Computed values

We ran PBE+D3(BJ) on Sn<sub>5</sub>S<sub>3</sub>Se<sub>7</sub> (space group Cm, No. 8) (under +2.4% shear between [010] and [100]) and found that its strain energy E<sub>s</sub> is 1.467 meV/atom and its shearing stress is 0.796 GPa.
We ran PET-OMat-S (machine-learned potential) on Mg3P2 (space group P-3m1) (+1% biaxial strain in the (0001) plane) and found that its strain energy E<sub>s</sub> is 1.742 meV/atom and its mean in-plane stress σ<sub>∥</sub> (positive = tensile) is 1.396 GPa.
We ran PBE on Ba2ScTaO6 (space group Pmm2) (-3% uniaxial strain along [100]) and found that its strain energy E<sub>s</sub> is 11.26 meV/atom and its uniaxial tensile stress (negative in compression) is -8.418 GPa.
We ran PET-OMat-S (machine-learned potential) on VTaN<sub>2</sub> (space group P3m1, No. 156) (uniaxial strain ∥ [0001]: -3%, transverse dimensions constant) and found that its strain energy E<sub>s</sub> is 19.18 meV/atom and its uniaxial tensile stress (negative in compression) is -19.28 GPa.
We ran PBEsol on NiPtSi (space group F-43m, No. 216) (under biaxial strain of +3% in the (110) plane) (remark: doubtful) and found that its strain energy E<sub>s</sub> is 14.68 meV/atom.
We ran MACE-MPA-0 (machine-learned potential) on LaLuO3 (space group C2/m) (+0.75% uniaxial strain along [010]) and found that its strain energy E<sub>s</sub> is 0.245 meV/atom and its uniaxial tensile stress (negative in compression) is 0.707 GPa.
We ran PBEsol on AlGa<sub>2</sub>As<sub>3</sub> (space group Imm2, No. 44) (under biaxial strain of +1.6% in the (001) plane) and found that its strain energy E<sub>s</sub> is 3.916 meV/atom and its mean in-plane stress σ<sub>∥</sub> (positive = tensile) is 1.695 GPa.
When BaSrTi2O6 (space group P4/mmm) (-3% biaxial strain in the (110) plane, other dimensions held) is calculated with PET-MAD-S 1.6 (machine-learned potential), the strain energy E<sub>s</sub> is 31.69 meV/atom and the mean in-plane stress σ<sub>∥</sub> (positive = tensile) is -14.74 GPa.
We ran PET-MAD-S 1.6 (machine-learned potential) on ZrHf<sub>3</sub>O<sub>8</sub> (space group P-42m, No. 111) (under biaxial strain of +1% in the (001) plane, other dimensions fixed) and found that its strain energy E<sub>s</sub> is 4.183 meV/atom and its mean in-plane stress σ<sub>∥</sub> (positive = tensile) is 5.948 GPa.
When GeSiN<sub>2</sub>O (space group P2<sub>1</sub>, No. 4) (under biaxial strain of -3% in the (100) plane) is calculated with SevenNet-0 (machine-learned potential), the strain energy E<sub>s</sub> is 15.01 meV/atom and the mean in-plane stress σ<sub>∥</sub> (positive = tensile) is -6.080 GPa.
We ran PET-OMAD-S (machine-learned potential) on Ga<sub>3</sub>AlO<sub>6</sub> (space group R3, No. 146) (under biaxial strain of -1% in the (0001) plane) and found that its strain energy E<sub>s</sub> is 2.744 meV/atom and its mean in-plane stress σ<sub>∥</sub> (positive = tensile) is -4.740 GPa.
We ran r2SCAN+D3(BJ)-ATM on Li<sub>4</sub>AsH (space group I4<sub>1</sub>/a, No. 88) (uniaxial [001] strain of -2.25%) and found that its strain energy E<sub>s</sub> is 1.579 meV/atom and its uniaxial tensile stress (negative in compression) is -1.514 GPa.
When BaSrMg4Bi4 (space group P-3m1) (+2.4% uniaxial strain along [1-100], other dimensions held) is calculated with PBE, the strain energy E<sub>s</sub> is 3.593 meV/atom and the uniaxial tensile stress (negative in compression) is 1.408 GPa.
We ran LDA on Zr<sub>2</sub>HfS<sub>6</sub> (space group P-3m1, No. 164) (under biaxial strain of -3.6% in the (10-10) plane) and found that its strain energy E<sub>s</sub> is 28.93 meV/atom and its mean in-plane stress σ<sub>∥</sub> (positive = tensile) is -7.369 GPa.
When GeSi<sub>4</sub> (space group R3m, No. 160) (uniaxial [0001] strain of +2%) is calculated with SevenNet-0 (machine-learned potential), the strain energy E<sub>s</sub> is 3.036 meV/atom and the uniaxial tensile stress (negative in compression) is 2.265 GPa.
We ran PBE+D3(BJ) on Sn<sub>2</sub>CdMgO<sub>6</sub> (space group R3, No. 146) (under +5.4% shear between [11-20] and [0001]) and found that its strain energy E<sub>s</sub> is 5.362 meV/atom and its shearing stress is 2.535 GPa.
We ran rigid-ion Morse (force field) on SnGe<sub>2</sub>SiO<sub>8</sub> (space group Cmm2, No. 35) (under biaxial strain of +2% in the (001) plane) and found that its strain energy E<sub>s</sub> is 11.13 meV/atom and its mean in-plane stress σ<sub>∥</sub> (positive = tensile) is 8.731 GPa.
When rutile SnO2 (space group P42/mnm) (+1% biaxial strain in the (110) plane) is calculated with r2SCAN+SOC, the strain energy E<sub>s</sub> is 4.015 meV/atom and the mean in-plane stress σ<sub>∥</sub> (positive = tensile) is 5.209 GPa.
When GaIn<sub>3</sub>S<sub>6</sub> (space group R3, No. 146) (under biaxial strain of +3% in the (0001) plane) is calculated with MACE-MPA-0 (machine-learned potential), the strain energy E<sub>s</sub> is 17.27 meV/atom and the mean in-plane stress σ<sub>∥</sub> (positive = tensile) is 4.090 GPa.
We ran PET-OMAD-S (machine-learned potential) on ZrHfO<sub>4</sub> (space group P-4m2, No. 115) (under biaxial strain of +1.6% in the (110) plane) and found that its strain energy E<sub>s</sub> is 6.797 meV/atom and its mean in-plane stress σ<sub>∥</sub> (positive = tensile) is 5.945 GPa.
We ran PET-OMAD-S (machine-learned potential) on SnPb<sub>7</sub>Pt<sub>2</sub> (space group Cm, No. 8) (under biaxial strain of -1% in the (001) plane) and found that its strain energy E<sub>s</sub> is 1.212 meV/atom and its mean in-plane stress σ<sub>∥</sub> (positive = tensile) is -0.751 GPa.
We ran PBEsol on Al<sub>5</sub>Ni<sub>2</sub> (space group I4/mmm, No. 139) (uniaxial [110] strain of -1.2%) (remark: doubtful) and found that its strain energy E<sub>s</sub> is 0.664 meV/atom.
We ran SevenNet-l3i5 (machine-learned potential) on Cd<sub>3</sub>B<sub>2</sub>Sn<sub>3</sub>C<sub>2</sub> (space group P-6m2, No. 187) (under biaxial strain of -0.8% in the (0001) plane) and found that its strain energy E<sub>s</sub> is 1.077 meV/atom and its mean in-plane stress σ<sub>∥</sub> (positive = tensile) is -1.196 GPa.
When MoW<sub>2</sub>O<sub>9</sub> (space group P-3m1, No. 164) (uniaxial strain ∥ [0001]: +3%, transverse dimensions constant) is calculated with PBEsol, the strain energy E<sub>s</sub> is 11.79 meV/atom and the uniaxial tensile stress (negative in compression) is 9.410 GPa.